DFT (r2SCAN) run on Sc3RhAu2(101) surface (P4/mmm), slab thickness = 9.4 Å finished: workfunction = 3.48 eV
DFT (r2SCAN) run on VCo (Pm-3m) finished: net magnetization = 0.98 μ_B/atom
AM05 run on double perovskite Ca2OsInO6, neutral antisite Ca on the In sublattice, 40-atom supercell (remark: not the ground state) finished: total spin magnetic moment of the cell = 11 μ_B, largest local magnetic moment (spin contribution) = 1.739 μ_B
DFT (r2SCAN) run on Ni3Au2CuSn6(10-10) surface (P-31m), slab thickness = 18.3 Å finished: surface energy = 1.06 J/m2
DFT (LDA) run on Ru3Ir (P-6m2) finished: DOS within ~0.2 eV of E_F = 0.763 states/eV per atom, mean carrier speed at the Fermi energy = 6.090 10⁵ m/s
hybrid DFT (HSE06) run on Cd5Zn2Se3Te4 (P1), neutral Te vacancy (site 1 of 4), 28-atom cell, from the pure elements (remark: doubtful: it includes the strain energy of another functional's geometry) finished: defect formation enthalpy ΔH_f = 2.62 eV
HSE06+D3(BJ) run on HfSeTe (P1), neutral Se vacancy (site 1 of 5), 30-atom supercell finished: DOS within ~0.4 eV of E_F = 0.293 states/eV per atom
DFT-PBEsol run on LiLa2TaO6 (R-3), (11-20) surface, 11.3 Å film (remark: doubtful: the cells may differ in a second way, such as a distortion that only some of them made, so their differences needn't come from the stated change) finished: ⟨d_NN⟩ = 2.011 Å, extent of the slab's atomic coordinates along the surface normal = 11.33 Å, shortest nearest-neighbor distance = 1.804 Å
hybrid DFT (HSE06) run on ZrNb5N6 (P-6m2), O dopant on a N site (site 1 of 3), site fraction 1/24 finished: DOS within ~0.4 eV of E_F = 0.186 states/eV per atom
HSE12s run on TaNb3Ru4 (P4/mmm), (110) surface, 10.7 Å film (remark: doubtful: it includes the strain energy of another functional's geometry) finished: surface energy = 2.59 J/m2
TASK run on Na2FeSe2 (Ibam), neutral Na vacancy, 30-atom supercell (remark: not the ground state) finished: total spin magnetic moment of the cell = 25 μ_B, largest local magnetic moment (spin contribution) = 3.667 μ_B
BEEF-vdW run on Ba2Ag3ZnAl4 (P-4m2), neutral Ba self-interstitial, 30-atom supercell finished: DOS within ~0.4 eV of E_F = 0.521 states/eV per atom
DFT (LDA) run on SrPd3Si (P4/nmm), neutral Pd vacancy (9-fold site), 40-atom supercell finished: DOS within ~0.4 eV of E_F = 0.427 states/eV per atom
DFT-PBEsol run on LiCaSb (Pnma), neutral Sb interstitial, 24-atom cell finished: calculated energy separation between the highest filled and lowest empty states = 0.000 eV
DFT-PBEsol run on Pd3Ni7 (P-6m2), Zn dopant on a Ni site (site 4 of 4), Zn doping level: 3.57% finished: DOS within ~0.4 eV of E_F = 1.554 states/eV per atom, spin polarization near the Fermi level = -57.54 %, total spin magnetic moment of the cell = 20.08 μ_B, largest local magnetic moment (spin contribution) = 0.776 μ_B
DFT-PBEsol run on Ag4Hf2S4TeSe (Cm) finished: formation enthalpy = -0.69 eV atom⁻¹
r²SCAN+rVV10 run on Pb2GeBr6 (P-31m), Sb dopant on a Pb site, site fraction 1/6 (remark: doubtful: the cell's symmetry or starting geometry may have kept it from a lower structure) finished: average distance from the dopant site to its 6 nearest neighbors = 2.969 Å
HISS run on TaNb3Cr3 (P6mm) finished: volume per atom = 15.1 Å^3/atom
DFT (LDA) run on MnAlSi (P4/nmm) finished: net magnetization = 0.49 μ_B/atom
DFT (r2SCAN) run on MoIr2(001) surface (I4_1/amd), slab thickness = 17.3 Å finished: surface energy = 3.48 J/m2
hybrid DFT (HSE06) run on Ca2MgIn6(11-20) surface (P-3m1), slab thickness = 9.6 Å finished: calculated E_gap = 0.00 eV
r²SCAN+rVV10 run on hexagonal Ni3N(11-20) surface, slab thickness = 4.5 Å finished: calculated E_gap = 0.00 eV
DFT-PBEsol run on TbPd2Ge2 (I4/mmm), (100) surface, 4.2 Å film finished: DOS within ~0.2 eV of E_F = 2.069 states/eV per atom, spin polarization near the Fermi level = -67.28 %, largest local magnetic moment (spin contribution) = 5.731 μ_B
DFT (r2SCAN) run on Pd4Ag3AuZn2 (Amm2) finished: formation enthalpy = -0.33 eV atom⁻¹
r²SCAN+SOC run on La2Ir3PdAl4 (P-4m2) finished: DOS within ~0.4 eV of E_F = 0.598 states/eV per atom
MACE-MPA-0 (machine-learned potential) run on Ni6Co5Al (Immm) finished: volume per atom = 11.1 Å^3/atom
DFT-PBEsol run on FrRbSb3 (Fmmm), neutral antisite Fr on the Rb sublattice, 30-atom cell, chemical potentials of the pure elements (remark: doubtful: it relaxed to a cell whose proportions differ from the given one's by over 8%) finished: defect formation enthalpy ΔH_f = 0.11 eV
DFT (LDA) run on TaRh2(100) surface (Cmmm), slab thickness = 3.9 Å finished: calculated E_gap = 0.00 eV
DFT (r2SCAN) run on Cr6CoRu (Pm-3) (remark: doubtful) finished: formation energy referenced to the Pm-3n phases of Cr3Ru and Cr3Co = 30.30 meV per atom
HSE12 run on Fe5Ga (Cmmm) finished: calculated E_gap = 0.00 eV
r²SCAN+rVV10 run on zinc-blende MgSe (F-43m), Nb dopant on a Mg site, site fraction 1/27 finished: total spin magnetic moment of the cell = 3 μ_B, largest local magnetic moment (spin contribution) = 1.927 μ_B
DFT-PBEsol run on Sr4Au4BiSb (P4/m) finished: DOS within ~0.4 eV of E_F = 0.503 states/eV per atom, isotropic shear modulus μ (Hill approximation) = 17.97 GPa, polycrystalline Young's modulus (Hill) = 48.19 GPa, frequency of the highest optical mode at Γ in the computed cell = 145.8 cm⁻¹, formation energy referenced to the P4/mbm phases of Sr2Au2Bi and Sr2Au2Sb = 3.194 meV per atom, ν_H = 0.341